Computed values

Task: estimate the DFT-HSE06 result for Hf-site Si complexed with Hf-site Ti (SiHf–TiHf) in orthorhombic hafnium oxide (Pca21) (charge +1, spin 1/2, about C1 symmetry, nucleus: O with 1 Si at 1.86 Å and 2 Hf at 2.08 to 2.21 Å, 2.27 Å from the atom with the most spin) (remark: a lower, rearranged state exists; the electron may be partly the host's own).
Answer: ¹⁷O hyperfine coupling (Axx + Ayy + Azz)/3 -42.2 MHz, axial component of the ¹⁷O hyperfine tensor, (A∥ − A_iso)/2 -36.0 MHz, ¹⁷O nuclear quadrupole coupling e²Qq/h -2.81 MHz, nuclear quadrupole coupling asymmetry η 0.54, local spin population from Voronoi analysis 0.211 electrons and s contribution to the site's PAW-sphere spin magnetisation 0.007 electrons

Task: estimate the PBEsol on HSE06 geometries result for F on O's site next to Zr on Al's site in α-Al2O3 (R-3c) (charge -1, spin 1/2, about C1 symmetry, nucleus: O with 4 Al at 1.86 to 1.99 Å, 3.27 Å from the atom with the most spin).
Answer: ¹⁷O hyperfine coupling (Axx + Ayy + Azz)/3 -23.4 MHz, axial component of the ¹⁷O hyperfine tensor, (A∥ − A_iso)/2 -2.28 MHz, ¹⁷O nuclear quadrupole coupling e²Qq/h 2.21 MHz and local spin population from Voronoi analysis 0.025 electrons

Task: estimate the DFT-HSE06 result for Mg on Zr's site next to a vacancy of O in monoclinic ZrO2 (P21/c) (charge +1, spin 1/2, on the O site with 3 Zr at a mean 2.09 Å, about C1 symmetry, nucleus: O with 1 Mg at 2.19 Å and 2 Zr at 2.21 to 2.31 Å, with the most spin) (remark: this charge is never the stable one).
Answer: ¹⁷O hyperfine coupling (Axx + Ayy + Azz)/3 -44.3 MHz, axial component of the ¹⁷O hyperfine tensor, (A∥ − A_iso)/2 -124 MHz, ¹⁷O nuclear quadrupole coupling e²Qq/h -14.4 MHz, nuclear quadrupole coupling asymmetry η 0.10, local spin population from Voronoi analysis 0.842 electrons and s contribution to the site's PAW-sphere spin magnetisation 0.012 electrons

Task: estimate the DFT-HSE06 result for Ga on Mg's site next to Ti on Mg's site in MgO (Fm-3m) (charge 0, spin 1/2, about C2v symmetry, nucleus: O with 5 Mg at 2.10 to 2.14 Å and 1 Ti at 2.11 Å, 2.11 Å from the atom with the most spin, mean of 2 alike) (remark: this charge is never the stable one).
Answer: ¹⁷O hyperfine coupling (Axx + Ayy + Azz)/3 -0.66 MHz, axial component of the ¹⁷O hyperfine tensor, (A∥ − A_iso)/2 -4.34 MHz, ¹⁷O nuclear quadrupole coupling e²Qq/h 1.08 MHz, nuclear quadrupole coupling asymmetry η 0.33, local spin population from Voronoi analysis 0.030 electrons and p-projected spin magnetization within the atom's PAW sphere 0.011 electrons

Task: estimate the PBEsol on HSE06 geometries result for Hf-site Si complexed with a vacancy on the O sublattice (SiHf–VO) in ordered Hf0.5Zr0.5O2 (Pc) (polar orthorhombic phase, Hf and Zr in alternate (001) planes, charge -1, spin 1/2, on the O site with 2 Hf and 1 Zr at a mean 2.11 Å, about C1 symmetry, nucleus: O with 1 Hf at 2.02 Å and 2 Zr at 2.03 to 2.10 Å, 3.1 Å from the atom with the most spin).
Answer: ¹⁷O hyperfine coupling (Axx + Ayy + Azz)/3 -9.00 MHz, axial component of the ¹⁷O hyperfine tensor, (A∥ − A_iso)/2 -1.03 MHz, ¹⁷O nuclear quadrupole coupling e²Qq/h -1.00 MHz and local spin population from Voronoi analysis 0.020 electrons